First-principles data

r2SCAN+rVV10 and r2SCAN gives In1 P1 S2 Se2 (space group C2) a highest thickness-shear piezoelectric coupling K² of 1.9 %, a thin-film piezo coefficient e31f (max.) of 0.28 C m⁻² and a maximum harvesting FOM (e31,f)²/(ε_0ε_r) of 0.86 GPa.
DFT (r2SCAN) gives F2 Mg1 S1 Sr1 (space group P4mm) a highest thickness-shear piezoelectric coupling K² of 26.7 %, a thin-film piezo coefficient e31f (max.) of 1.39 C m⁻² and a maximum harvesting FOM (e31,f)²/(ε_0ε_r) of 19.6 GPa.
DFT (r2SCAN) predicts that La1 N3 O3 Sr1 Ta2 (space group P1) has a highest thickness-shear piezoelectric coupling K² of 14.7 %, a thin-film piezo coefficient e31f (max.) of 4.17 C m⁻² and a maximum harvesting FOM (e31,f)²/(ε_0ε_r) of 12.3 GPa.
DFT (r2SCAN) gives half-Heusler TiPtSn (space group F-43m) a highest thickness-shear piezoelectric coupling K² of 1.8 %, a thin-film piezo coefficient e31f (max.) of 0.57 C m⁻² and a maximum harvesting FOM (e31,f)²/(ε_0ε_r) of 1.5 GPa.
DFT (r2SCAN) gives Zn2Si2As3P (space group C2) a highest thickness-shear piezoelectric coupling K² of 0.2 %, a thin-film piezo coefficient e31f (max.) of 0.14 C m⁻² and a maximum harvesting FOM (e31,f)²/(ε_0ε_r) of 0.2 GPa.
DFT (r2SCAN) predicts that B4 C1 (space group Cm) has a highest thickness-shear piezoelectric coupling K² of 0.7 %, a thin-film piezo coefficient e31f (max.) of 0.27 C m⁻² and a maximum harvesting FOM (e31,f)²/(ε_0ε_r) of 1.0 GPa.
DFT (r2SCAN) gives Be1 O2 Zn1 (space group I-42d) a highest thickness-shear piezoelectric coupling K² of 3.6 %, a thin-film piezo coefficient e31f (max.) of 0.69 C m⁻² and a maximum harvesting FOM (e31,f)²/(ε_0ε_r) of 5.8 GPa.
r2SCAN+rVV10 and r2SCAN predicts that Cu1 In5 Te8 (space group P-42m) has a highest thickness-shear piezoelectric coupling K² of 1.0 %, a thin-film piezo coefficient e31f (max.) of 0.16 C m⁻² and a maximum harvesting FOM (e31,f)²/(ε_0ε_r) of 0.22 GPa.
DFT (r2SCAN) gives Li2 O6 Te1 Zr1 (space group R3) a highest thickness-shear piezoelectric coupling K² of 0.9 %, a thin-film piezo coefficient e31f (max.) of 0.85 C m⁻² and a maximum harvesting FOM (e31,f)²/(ε_0ε_r) of 3.5 GPa.
DFT (r2SCAN) gives Ba1 Ca1 O6 Ti2 (space group Amm2) a highest thickness-shear piezoelectric coupling K² of 22.3 %, a thin-film piezo coefficient e31f (max.) of 2.85 C m⁻² and a maximum harvesting FOM (e31,f)²/(ε_0ε_r) of 34.6 GPa.
r2SCAN+rVV10 and r2SCAN gives Mg5 S1 Te4 (space group P3m1) a highest thickness-shear piezoelectric coupling K² of 5.2 %, a thin-film piezo coefficient e31f (max.) of 0.32 C m⁻² and a maximum harvesting FOM (e31,f)²/(ε_0ε_r) of 1.4 GPa.
r2SCAN+rVV10 and r2SCAN gives Ga1 In1 Se3 Te1 Zn1 (space group P1) a highest thickness-shear piezoelectric coupling K² of 1.4 %, a thin-film piezo coefficient e31f (max.) of 0.20 C m⁻² and a maximum harvesting FOM (e31,f)²/(ε_0ε_r) of 0.4 GPa.
DFT (r2SCAN) predicts that Ge1 S2 (space group I-42d) has a highest thickness-shear piezoelectric coupling K² of 0.6 %, a thin-film piezo coefficient e31f (max.) of 0.16 C m⁻² and a maximum harvesting FOM (e31,f)²/(ε_0ε_r) of 0.3 GPa.
DFT (r2SCAN) gives Cu2 Hg1 S2 Se2 Si1 (space group C2) a highest thickness-shear piezoelectric coupling K² of 4.3 %, a thin-film piezo coefficient e31f (max.) of 0.52 C m⁻² and a maximum harvesting FOM (e31,f)²/(ε_0ε_r) of 2.1 GPa.
DFT (r2SCAN) predicts that Ga2GeO4 (space group Ama2) has a highest thickness-shear piezoelectric coupling K² of 26.1 %, a thin-film piezo coefficient e31f (max.) of 0.85 C m⁻² and a maximum harvesting FOM (e31,f)²/(ε_0ε_r) of 10.6 GPa.
r2SCAN+rVV10 and r2SCAN predicts that Au6 K4 S5 (space group P-62c) has a highest thickness-shear piezoelectric coupling K² of 1.0 %, a thin-film piezo coefficient e31f (max.) of 0.11 C m⁻² and a maximum harvesting FOM (e31,f)²/(ε_0ε_r) of 0.2 GPa.